DFT results

* amorphous HfO2 with 6.7 OH per nm², reaction MoOF4 → MoOF3* + F*, 1.19 nm² cell, gas at 10 Pa: transition-state theory on r²SCAN+rVV10 (remark: this method missed its lab check on sticking probabilities; a higher saddle may lie on the way; includes a rearrangement of the surface; one patch of a glass that a learned potential made; other bonds change too; the adsorbed molecule has a nearly broken bond) Arrhenius activation energy E_a with the adsorbed state as initial state, T = 250 °C 0.93 eV, log10 of the attempt frequency for reaction from the adsorbed state in s⁻¹ at 250 °C 13.8, log10(k/s⁻¹) from the adsorbed state at 250 °C 4.9, log10 of the forward rate per site in s⁻¹ at 250 °C, ignoring the reverse reaction 4.1
* clean W(110), reaction WCl5 → WCl4* + Cl* at a full inhibitor layer of bis(dimethylamino)dimethylsilane (bound by SiMe2(NMe2)2 → SiC4H12N* + C2H6N*; 1.3 per nm²), A = 1.48 nm², P = 10 Pa: transition-state theory on rev-vdW-DF2//r²SCAN+rVV10 (remark: not checked against measurements; from a constrained structure, not a true saddle; the adsorbed precursor is ionized, so this holds only at about one per cell; the rate leaves out the wait in a deeper state, so may be far too fast; the top may be a constrained point on the way into the layer; with estimated vibrations) Arrhenius activation energy E_a with the adsorbed state as initial state, T = 400 °C 0.39 eV, log10(k/s⁻¹) from the adsorbed state at 400 °C 10.1
* clean Mo(110), reaction AcOH → C2H3O* + O* + H* (in which further bonds part too; AcOH = acetic acid), A = 1.12 nm², P = 10 Pa: transition-state theory on optB88-vdW//r²SCAN+rVV10 (remark: r2SCAN+rVV10 missed its lab check on sticking probabilities; the adsorbed molecule has a nearly broken bond) Arrhenius activation energy E_a with the adsorbed state as initial state, T = 250 °C 0.37 eV, log10(k/s⁻¹) from the adsorbed state at 250 °C 9.6
* amorphous SiO2 film surface with an areal OH density of 4.1/nm², reaction C8H11O2Si* + H2 → C8H12O2Si + H* at a full inhibitor layer of trimethoxy(phenyl)silane (bound by SiPh(OMe)3 + H* → SiC8H11O2* + CH4O; 2.1 per nm²), A = 1.45 nm², P = 10 Pa: transition-state theory on optB88-vdW//r²SCAN+rVV10 (remark: r2SCAN+rVV10 missed its lab check on layers' densities and losses; one patch of a glass that a learned potential made; the slab has a lower form) Arrhenius activation energy E_a with the adsorbed state as initial state, T = 250 °C 2.63 eV, log10(k/s⁻¹) from the adsorbed state at 250 °C -16.2, log10 of the back-reaction rate constant in s⁻¹ at 250 °C -0.5, activation energy from the local Arrhenius slope for gaseous product desorption at 250 °C 0.90 eV, log10 of the desorption rate constant of the gaseous product in s⁻¹ at 250 °C 10.2, decadic logarithm of the reaction probability per incident molecule at 250 °C -28.4
* clean Ru(0001), reaction [CH3O3S]* + HfCl4 → Cl* + [CH3O3S]HfCl3* at a full inhibitor layer of methanesulfonic acid (bound by MeSO3H → CH3SO3* + ½ H2; 5.7 per nm²), less one molecule per cell,, A = 1.57 nm², P = 10 Pa: transition-state theory on optB88-vdW//r²SCAN+rVV10 (remark: not checked against measurements; from a constrained structure, not a true saddle; the top may be a constrained point on the way into the layer; with estimated vibrations) Arrhenius activation energy E_a with the adsorbed state as initial state, T = 250 °C 1.19 eV, log10(k/s⁻¹) from the adsorbed state at 250 °C 1.1, log10 of the back-reaction rate constant in s⁻¹ at 250 °C -4.1, log10 of the forward rate per site in s⁻¹ at 250 °C, ignoring the reverse reaction 1.1
* a-Si3N4 surface bearing 4.3 NH2 groups and 4.3 NH groups per nm², reaction [C2H4S2]H* + MoCl5 → [C2H4S2]MoCl4* + HCl at a full inhibitor layer of 1,2-ethanedithiol (bound by ethanedithiol + NH2* → C2H5S2* + NH3; 3.4 per nm²), A = 1.16 nm², P = 10 Pa: transition-state theory on HSE06-D3(BJ)//r²SCAN+rVV10 (remark: not checked against measurements; its edge-sharing tetrahedra may be unusually reactive; one patch of a glass that a learned potential made; the reference layer relaxed to a lower form; the slab has a lower form; with estimated vibrations) Arrhenius activation energy E_a with the adsorbed state as initial state, T = 400 °C 0.81 eV, log10(k/s⁻¹) from the adsorbed state at 400 °C 7.2, log10 of the back-reaction rate constant in s⁻¹ at 400 °C 7.9, decadic logarithm of the reaction probability per incident molecule at 400 °C -2.0
* bare (100) face of TiN, reaction Hthd → thd* + H* (by O-H scission, with the H going to the surface's N; Hthd = 2,2,6,6-tetramethyl-3,5-heptanedione (enol)), A = 1.78 nm², P = 10 Pa: transition-state theory on optB88-vdW//r²SCAN+rVV10 (remark: r2SCAN+rVV10 missed its lab check on sticking probabilities; a structure isn't fully relaxed; the path was followed in a higher electronic state) Arrhenius activation energy E_a with the adsorbed state as initial state, T = 250 °C 0.86 eV, log10(k/s⁻¹) from the adsorbed state at 250 °C 6.1, log10 of the back-reaction rate constant in s⁻¹ at 250 °C 7.1, log10 of the forward rate per site in s⁻¹ at 250 °C, ignoring the reverse reaction 4.2
* amorphous Al2O3 with 7.2 OH per nm², reaction [C6H6N]* + Mo(PhEt)2 → [C6H6N]Mo(PhEt)* + PhEt (Mo(PhEt)2 = bis(ethylbenzene)molybdenum) at a full inhibitor layer of aniline (bound by aniline + OH* → C6H6N* + H2O; 4.5 per nm²), less one molecule per cell,, 1.11 nm² cell, gas at 10 Pa: transition-state theory on HSE06-D3(BJ)//r²SCAN+rVV10 (remark: not checked against measurements; from a constrained structure, not a true saddle; one patch of a glass that a learned potential made; the constraint may raise the top; the slab has a lower form; with estimated vibrations) Arrhenius activation energy E_a with the adsorbed state as initial state, T = 250 °C 4.02 eV, log10(k/s⁻¹) from the adsorbed state at 250 °C -26.5, decadic logarithm of the reaction probability per incident molecule at 250 °C -36.7
* clean Cu(111), reaction [C2H5O]* + HfCp(NMe2)3 → NMe2* + [C2H5O]Hf(C5H5)(NMe2)2 (HfCp(NMe2)3 = (cyclopentadienyl)tris(dimethylamido)hafnium) at a full inhibitor layer of ethanol (bound by EtOH → C2H5O* + ½ H2; 4.7 per nm²), less one molecule per cell,, A = 1.48 nm², P = 10 Pa: transition-state theory on rev-vdW-DF2//r²SCAN+rVV10 (remark: not checked against measurements; from a constrained structure, not a true saddle; with estimated vibrations) Arrhenius activation energy E_a with the adsorbed state as initial state, T = 250 °C 0.63 eV, log10(k/s⁻¹) from the adsorbed state at 250 °C 6.7, log10 of the back-reaction rate constant in s⁻¹ at 250 °C 3.1, decadic logarithm of the reaction probability per incident molecule at 250 °C -6.8